Formula; Symmetry; System; Functional; Result
(11-20) IrF3 surface; R-3c; d_slab = 9.9 Å; DFT (r2SCAN); calculated E_gap 0.78 eV
(11-20) SrPtO3 surface; R-3; d_slab = 11.1 Å; hybrid DFT (HSE06); ionization energy 5.56 eV